Computed values

When the N–F complex (N_O–F_O) in monoclinic zirconium oxide (P2₁/c) (charge -1, spin 1/2, on the O site with 4 Zr at a mean 2.21 Å and the O site with 3 Zr at a mean 2.09 Å, about C1 symmetry, nucleus: Zr with 7 O at 2.08 to 2.26 Å, 3.24 Å from the atom with the most spin) is calculated with HSE06 (remark: not checked against measurements), the ⁹¹Zr quadrupole coupling constant CQ is -15.0 MHz and the EFG asymmetry parameter η is 0.56.
When Ga on Hf's site next to Sc on Hf's site in HfZrO4 (Pc) (polar orthorhombic phase, Hf and Zr in alternate (001) planes, charge -1, spin 1/2, about C1 symmetry, nucleus: Zr with 7 O at 2.02 to 2.34 Å, 2.34 Å from the atom with the most spin) is calculated with DD-PBE0 on HSE06 geometries (remark: this charge is never the stable one), the ⁹¹Zr quadrupole coupling constant CQ is -44.8 MHz and the spin-up minus spin-down electron count in the atom's Voronoi cell is -0.007 electrons.